{"compound": "ordered Ta0.5Nb0.5Te2.5Se1.5", "space_group": "P1", "method": "PBE", "remark": "doubtful: it includes the strain energy of another functional's geometry", "energy of mixing ΔE_mix (reference states: TaNbTe8 and TaNbSe8, both in space group P422) [meV per atom]": -0.738}